DFT results

Within HSE, GaY2ScN4 in Cm is found to have a theoretical bandgap of 1.80 eV.